Simulation summary

[HSE06+SOC] junction between InₓGa₁₋ₓAs (x = 0.4375) and Al₀.₃₁₂₅Ga₀.₆₈₇₅As₀.₆₂₅Sb₀.₃₇₅ on GaAs(001): conduction-band offset (second layer minus the first layer) = 0.679 eV, valence-band offset (first layer minus the second layer) = -0.254 eV, theoretical bandgap of the first layer = 0.784 eV, theoretical bandgap of the second layer = 1.21 eV
[r2SCAN+rVV10] Ta₂O₅(100) [C2/c] with a SnO₂(100) [P4₂/mnm] overlayer, coincidence cell 3: work of interfacial separation = 1.69 J m⁻², shortest interatomic distance across the interface = 1.93 angstrom, interface dipole = -0.153 eV
[r2SCAN+rVV10] Fm-3m TiC(100) on P63mc AlN(10-10): shortest interatomic distance across the interface = 1.55 angstrom, interface dipole = 0.665 eV
[r2SCAN+rVV10 with HSE06 band edges] CdSe(10-10) [P6₃mc]/Al₂O₃(0001) [R-3c] heterojunction: valence-band offset (film minus the substrate) = 3.19 eV, conduction-band offset (film minus the substrate) = -3.54 eV
[r2SCAN+rVV10 with HSE06 band edges] Re(0001) contact to 1L PtTe₂ (remark: this method failed a lab check: a barrier's change between two contacts, against spectra): Schottky barrier Φn = 0.891 eV, Schottky barrier Φp = -0.240 eV
[r2SCAN+rVV10 with HSE06 band edges] 2D heterostructure Bi₂Te₂Se/antimonene (remark: unreliable, as it has next to no gap; this method failed a lab check: barrier for holes): valence-band offset (bottom layer minus the top layer) = 0.715 eV
[r2SCAN+rVV10] 2D heterostructure HfS₂/WSSe: Eb = 15.9 meV Å⁻², d_int = 3.45 angstrom, interface dipole = 0.0765 eV
[r2SCAN] wurtzite ZnO: enthalpy of formation = -1.64 eV atom⁻¹; vs measured: formation enthalpy = -348 kJ/mol (hexagonal, 293 K)
[r2SCAN+rVV10] MoO₃(100) [Pnma] with a PbS(100) [Fm-3m] overlayer: work of interfacial separation = 0.364 J m⁻², shortest interatomic distance across the interface = 2.74 angstrom, interface dipole = -2.03 eV
[r2SCAN+rVV10] ZnO(0001)B [P6₃mc] with a CaF₂(111) [Fm-3m] overlayer, coincidence cell 2: work of interfacial separation = 0.952 J m⁻², shortest interatomic distance across the interface = 2.20 angstrom, interface dipole = -0.659 eV
[r2SCAN+rVV10] monolayer PtSe2 on Al(110): work of adhesion W_adh for rigid separation = 0.871 J m⁻², interlayer spacing at the contact = 2.37 angstrom, work function Φ of the contact = 4.10 eV, E_vac(with sheet) − E_vac(without sheet) = 0.726 eV
[r2SCAN+rVV10] CdSe(10-10) [P6₃mc] with a Li₂Se(111) [Fm-3m] overlayer: work of interfacial separation = 0.550 J m⁻², shortest interatomic distance across the interface = 2.45 angstrom, interface dipole = -1.72 eV
[r2SCAN+rVV10] P63/mmc GaS(0001) on R-3m KErS2(0001): work of interfacial separation = 0.211 J m⁻², shortest interatomic distance across the interface = 3.16 angstrom, interface dipole = 1.96 eV
[a dielectric-dependent hybrid+SOC] junction between β-(InₓGa₁₋ₓ)₂O₃ (x = 0.125) and β-(AlₓGa₁₋ₓ)₂O₃ (x = 0.625) on β-Al₀.₂₅Ga₁.₇₅O₃(001) (remark: this method failed a lab check: barrier for holes): valence-band offset (first layer minus the second layer) = 0.217 eV
[r2SCAN+rVV10 with HSE06's edges] InPt₅Te₂ (No. 139), partner: SrTiO3(001): ΦBn at the SrTiO₃(001) interface (r2SCAN+rVV10, HSE06 band edges) = 0.86 eV, ΦBp at the SrTiO₃(001) interface (r2SCAN+rVV10, HSE06 band edges) = 2.50 eV
[HSE06] K₂Rb₂Ge₉ (No. 107): theoretical direct band gap = 1.67 eV